{"compound": "Hf0.5Zr0.5O2 (polar orthorhombic, No. 29) doped with Lu and Ta on 3.12% and 3.12% of the cation sites respectively", "system": "stress-free, one quasi-random Hf15Zr15LuTaO64 cell, lowest unconstrained path found for polarization reversal in 32 formula units", "method": "DFT-r2SCAN", "remark": "not checked against measurements", "transition-state energy for polarization switching, relative to the initial polar state [meV per formula unit]": 54.6}
{"compound": "unimolecular gas-phase decomposition of Ti(SH) to Ti + SH", "method": "CCSD(T)//ωB97X-D3(BJ)", "remark": "not checked against measurements; a ground state's spin is unsure", "D_0 [eV]": 3.00}
{"compound": "a-Si:H (10% H, H12Si108 cell)", "system": "reaction Si-Si + NH3 → Si-NH2 + H-Si of one molecule with one Si-Si bond, at one 2.48 Å bond picked for a low transition state, with the attacked Si bonded to 1 H and 3 Si, and the leaving Si to 4 Si at angles of 101°, 118° and 126° to the bond", "method": "r²SCAN+rVV10", "remark": "a learned potential made the glass; other bonds change too; some cells of the glass have a lower form", "zero-point energy correction to the pre-reaction complex energy (relative to the free gas and the empty glass) [eV]": 0.12}
{"compound": "B in place of one Ir atom 2.2 Å below the stepped Ir(211) surface", "system": "B relaxes off the site", "method": "r²SCAN+rVV10 on rescaled rev-vdW-DF2 geometries", "remark": "the same calculation in rev-vdW-DF2 missed its lab check on pure metals; metastable, as the impurity lies over 1 eV lower away from the site", "formation energy of substitutional B at the Ir site relative to BH3(g) − 3/2 H2(g) and Ir(s) [eV]": -0.09, "segregation energy relative to the equivalent site 4.6 Å below the surface (negative if this site is favored) [eV]": -0.72}
{"compound": "monoclinic HfO2", "space_group": "P21/c, #14", "system": "Si_Hf–C_O pair, charge +4, at a 3-fold site of O, C1 symmetry, local vibrational mode: the 3rd highest of 3", "method": "DFT-r2SCAN", "remark": "may lie within the host's longitudinal optical band", "mode kinetic energy fraction on O at 1.26 Å from the defect's C": 0.26, "mode kinetic energy fraction on O at 1.30 Å from the defect's C": 0.26, "proportion of the vibrational mode's kinetic energy localised on the silicon of the defect": 0.19, "proportion of the vibrational mode's kinetic energy localised on the carbon of the defect": 0.15, "mode kinetic energy fraction on O at 1.70 Å from the defect's Si": 0.07}
{"compound": "Si(100)-(2×1) with one Si–NH2 and one Si–H on every dimer (same-side NH2 ordering along the row)", "system": "reaction N-H* + ZrCl4 → N-ZrCl3* + HCl (first ligand exchange), 1.18 nm² cell", "method": "r²SCAN+rVV10", "change in zero-point energy from the adsorbed initial state to the transition state [eV]": -0.02, "ΔZPE (separated reactants → transition state) [eV]": 0.04, "ΔZPE of adsorption prior to reaction [eV]": 0.06, "zero-point vibrational energy (ZPVE) correction to the energy of reaction, from separated reactants to separated products [eV]": -0.10}
{"compound": "MgO", "system": "point defect Sb_Mg, charge +1, no free-carrier scattering", "method": "r²SCAN + T-matrix and Boltzmann transport", "remark": "this method missed its lab check on dopants that give free carriers; the defect's scattering is probably a little low", "lattice heat conductivity for 1 × 10¹⁷ defects per cubic centimetre at room temperature [W m-1 K-1]": 53.7, "300 K lattice thermal conductivity at a defect density of 1E18 cm-3 [W m-1 K-1]": 53.4, "κ_L at room temperature with 1 × 10¹⁹ defects/cm³ [W m-1 K-1]": 50.3, "lattice thermal conductivity at room temperature for a defect concentration of 1 × 10²⁰ cm⁻³ [W m-1 K-1]": 36.1, "lattice thermal conductivity (LTC) with 1 × 10^21 defects/cm^3 at room temperature [W m-1 K-1]": 15.0}
{"compound": "Zn–As pair (neutral atoms, isolated)", "system": "lowest electronic state found, relative to the separate atoms", "method": "scalar-relativistic PBE0", "remark": "not checked against measurements", "interaction energy at a separation of 2 Å [eV]": 0.563, "interaction energy at a separation of 2.2 Å [eV]": -0.014, "interaction energy at a separation of 2.4 Å [eV]": -0.320}
{"compound": "chlorine interstitial (Cl_i) in amorphous In2O3", "system": "at a site where it rests at charge -1 as a chloride ion, with Cl bonded to In at 2.46 Å, In at 2.83 Å, Fermi level at the conduction band minimum, against ½Cl2", "method": "HSE06 (relaxed in HSE06)", "remark": "a learned potential made the glass; not checked against measurements; one site in one model; includes a lasting rearrangement of the glass", "formation energy in charge state -1 [eV]": -1.11}
{"compound": "amorphous SiO2 surface with an OH density of 4.1 nm⁻²", "system": "reaction O-H* + MoO2Cl2 → O-MoO2Cl* + HCl at a full inhibitor layer of butylphosphonic acid (bound by BuPO3H2 + OH* → PC4H10O3* + H2O; 3.4 per nm²), 1.45 nm² cell", "method": "rev-vdW-DF2//r²SCAN+rVV10", "remark": "not checked against measurements; one patch of a glass that a learned potential made; the slab has a lower form", "E(adsorbed products) − E(separated reactants) [eV]": 1.02}
{"compound": "SiH3OH adsorbed on Mo(321)", "method": "rev-vdW-DF2", "remark": "this method missed its lab check on binding energies; some starts fell apart, so it may be short-lived", "G_ads (harmonic), 10 Pa, 200 °C [eV]": -1.08, "G_ads (harmonic), 10 Pa, 300 °C [eV]": -0.80, "G_ads (harmonic), 10 Pa, 400 °C [eV]": -0.53}
{"compound": "monoclinic HfO2, space group P21/c, doped with scandium (6.25% of cation sites) and containing 1.56% compensating oxygen vacancies", "system": "clamped to the polar phase's (001) plane at +2% biaxial strain, in its own lowest orientation, one quasi-random Hf30Sc2O63 cell", "method": "r²SCAN+rVV10", "cell volume normalized per cation site [Å^3]": 34.40, "half the trace of the in-plane stress tensor (tensile positive) [GPa]": 0.0}